The (001) surface of ZrNiGe (space group Pnma) (14.6 Å film) was studied in LDA (remark: doubtful: it includes the strain energy of another functional's geometry), where its specific surface energy equals 2.68 J m-2.
The (110) surface of beryllium hydride (BeH2) (space group I-42d, tetragonal) (5.6 Å thin film) was studied in HSE06, where its specific surface energy equals 0.92 J m-2.
Within optPBE-vdW, the (100) surface of scandium ruthenium nickel silicide (ScRuNiSi2) (space group I-4m2, tetragonal) (7.7 Å thin film) (remark: doubtful: it includes the strain energy of another functional's geometry) is found to have a specific surface energy of 2.12 J m-2.
Within PBEsol, the (10-10) surface of Sc3RhAl3Si2 (space group P-62m) (22.8 Å film) is found to have a specific surface energy of 1.66 J m-2.
The (100) surface of Ti2BN (space group Cmcm) (6.2 Å film) was studied in PBEsol, where its specific surface energy equals 3.23 J m-2.
The (110) surface of Mg-Zn-Sn compound Mg4ZnSn3 (space group P4/mmm, tetragonal) (9.1 Å thin film) was studied in HISS (remark: doubtful: it includes the strain energy of another functional's geometry), where its specific surface energy equals 0.55 J m-2.
Within PBEsol, the (100) surface of cesium sodium mercury telluride (CsNaHgTe2) (space group I-4m2, tetragonal) (11.9 Å thin film) is found to have a specific surface energy of 0.27 J m-2.
Within r2SCAN, the (100) surface of calcium hafnium zirconium nitride (Ca3HfZr2N6) (space group C2/m, monoclinic) (7.0 Å thin film) is found to have a specific surface energy of 1.08 J m-2.
an ordered Cd0.6Zn0.4S0.2Se0.8(11-20) slab (space group R3m, rhombohedral) (4.1 Å thin film) was studied in HSE06, where its specific surface energy equals 0.25 J m-2.
a NiPS(010) slab (space group P21/c, monoclinic) (5.5 Å thin film) was studied in HSE12s (remark: doubtful: it includes the strain energy of another functional's geometry), where its specific surface energy equals 0.41 J m-2.
The (100) surface of Mg-La-Pt compound Mg2LaPt2 (space group I4/mmm, tetragonal) (10.2 Å thin film) was studied in SevenNet-l3i5 (machine-learned potential), where its specific surface energy equals 0.81 J m-2.
The (010) surface of titanium nickel phosphide (Ti4Ni2P3) (space group Amm2, orthorhombic) (21.4 Å thin film) was studied in HSEsol (remark: doubtful: it includes the strain energy of another functional's geometry), where its specific surface energy equals 2.49 J m-2.
Within r2SCAN, the (11-20) surface of Co5Pd3 (space group R3m) (3.9 Å film) is found to have a specific surface energy of 2.00 J m-2.
The (100) surface of La-Cu compound La3Cu (space group Imm2, orthorhombic) (7.2 Å thin film) was studied in PBEsol, where its specific surface energy equals 0.98 J m-2.
Within HSE06, the (110) surface of beryllium zinc sulfide (BeZnS2) (space group I-42d, tetragonal) (3.6 Å thin film) is found to have a specific surface energy of 0.41 J m-2.
Within HSE06, a SbAlTe3(010) slab (space group P21/m, monoclinic) (6.1 Å thin film) (remark: doubtful: it includes the strain energy of another functional's geometry) is found to have a specific surface energy of 0.22 J m-2.
The (100) surface of YAu (space group Cmcm) (9.2 Å film) was studied in r2SCAN, where its specific surface energy equals 1.18 J m-2.
The (11-20) surface of Al5As2Sb3 (space group R3m) (8.4 Å film) was studied in r2SCAN+SOC (remark: doubtful: it includes the strain energy of another functional's geometry), where its specific surface energy equals 0.63 J m-2.
Within LDA, the (10-10) surface of Y-Pt-Sn compound YPtSn (space group P-62m, hexagonal) (19.3 Å thin film) (remark: doubtful: it includes the strain energy of another functional's geometry) is found to have a specific surface energy of 1.53 J m-2.
The (100) surface of Ir-Rh-Co compound IrRh2Co4 (space group C2/m, monoclinic) (4.2 Å thin film) was studied in PBEsol, where its specific surface energy equals 2.57 J m-2.
Within SG4, a CuGa2AsSe2(010) slab (space group Cmc21, orthorhombic) (10.3 Å thin film) (remark: doubtful: it includes the strain energy of another functional's geometry) is found to have a specific surface energy of 0.31 J m-2.
The (001) surface of tin zinc oxide (SnZnO2) (space group P-1, triclinic) (22.2 Å thin film) was studied in r2SCAN (remark: doubtful: it includes the strain energy of another functional's geometry), where its specific surface energy equals 0.32 J m-2.
Within HISS+SOC, the (100) surface of nickel gallium germanide (Ni2GaGe2) (space group Pmmn, orthorhombic) (8.0 Å thin film) (remark: doubtful: it includes the strain energy of another functional's geometry) is found to have a specific surface energy of 1.03 J m-2.
The (101) surface of Mg-Zr-Ag compound MgZrAg (space group P4/nmm, tetragonal) (12.6 Å thin film) was studied in MACE-MPA-0 (machine-learned potential), where its specific surface energy equals 1.22 J m-2.